First-principles data

formula; symmetry; method; density [g/cm³]; energy above competing phases [meV/atom]; cohesive energy [eV/atom]; states at Fermi level [per eV per atom]
NaLa2CuTe6; P4/nmm; DFT (r2SCAN); 6.31; 17; 3.81; 0.30